Calculated properties

| Formula | Space group | Functional | Theoretical band gap [eV] |
|---|---|---|---|
| tetragonal TiAg5 | No. 123 | DFT-LDA | 0.00 |